formula; space group; system; method; cleavage energy Ecl [J m-2]
monoclinic In4S2Se3Te; #6; freestanding sheet, 1L; HSE06+D3; 0.2
monoclinic GeSeTe; #12; freestanding sheet, 2 monolayers; r2SCAN+D3(BJ)+SOC; 0.4
hexagonal W2N3; #194; freestanding sheet, 2 monolayers; vdW-DF3-opt2; 0.5
BiSb3Te6; Pm; sheet, 1 layer; r2SCAN+D3(BJ); 0.3